With DFT (r2SCAN), we obtain for monoclinic Ca2MoO5 (C2) a cell volume per atom of 15.0 A^3/atom.

Calculations on orthorhombic YNiH3 (Cmcm) with DFT (r2SCAN) yield a maximum on-site magnetic moment of 0.64 μB, a μ_0M_s of 0.20 T, a magnitude of the spin polarisation P at the Fermi energy of 33 % and an energy of the lowest non-ferromagnetic order relative to the ferromagnetic state of 5 meV per magnetic atom.

Calculations on the (110) face of tetragonal Mn3Co (P4/mmm) with DFT (r2SCAN) yield an E_surf of 1.89 J/m^2.

With DFT (r2SCAN), we obtain for chalcopyrite beryllium silicon nitride a DOS effective mass of electrons m_de of 0.39 m_0, a DOS effective mass m_d* for holes of 4.58 m_0, a minimum energy separation to the next conduction band for states near the CBM of 0.00 eV, an electron effective mass in the lightest direction of 0.31 m_0, a largest principal value of the conduction-band effective mass tensor of 0.54 m_0 and a splitting between the spin-up and spin-down conduction band minima of 0.00 eV.

With vdW-DF3-opt2, we obtain for Mg2SbBr4 (R-3m) a cell volume per atom of 28.1 A^3/atom.

Calculations on cubic TiW3 (Fm-3m) with DFT (r2SCAN) yield a surface energy γ of the lowest-energy face in its most stable termination of 2.29 J/m^2 and a work function of the most stable termination of the lowest-energy surface of 4.47 eV.

Calculations on TiO2-II (Pbcn) (ion: O, by: vacancy, directions: 1) with HSE06 (on a learned potential's structures, which DFT didn't relax again where its forces were small, with any size correction from that potential's own relaxations, and in HSE06's lattice) (remark: here with no correction for the supercell's size) yield an O vacancy migration barrier along the lowest-energy path (HSE06) of 1.17 eV.

With DFT (r2SCAN), we obtain for orthorhombic Cu9Sn8 (Fmm2) a calculated density of 8.22 g/cc, an energy above the convex hull of competing phases of 24 meV per atom, an energy of cohesion of 3.57 eV atom⁻¹ and a Fermi-level density of states of 0.29 per eV per atom.

With DFT (r2SCAN), we obtain for a neutral Cu vacancy in monoclinic Ba2Cu2HfTe5 (C2/m) a net moment change per monovacancy (ΔM_vac) of 0.00 μB.

Calculations on trigonal YGaTe (P-3m1) with r2SCAN+rVV10 yield a net magnetization of 0.00 μB/atom.

With DFT (r2SCAN), we obtain for trigonal BiAlTeO6 (P312) a r2SCAN high-frequency relative permittivity of 4.43.

With r2SCAN+U, we obtain for rhombohedral AgFe(CO3)(SeO3) (R3) a calculated density of 4.89 g/cc and an energy above the convex hull of competing phases of 43 meV per atom.

With r2SCAN+U, we obtain for orthorhombic LiFeVO4 (Cmcm) a compression modulus of 104 GPa.

With DFT-PBEsol, we obtain for NiAs-type PtSn (P63/mmc) a compression modulus of 148 GPa.

Calculations on the (0001) surface of KNbTe2 (P31m) with r2SCAN+rVV10 (remark: may be polar) yield an E_surf of 0.54 J/m^2.

With r2SCAN+rVV10, we obtain for cubic Cs3Ga13As10 (Pm-3) a net magnetization of 0.00 μB/atom.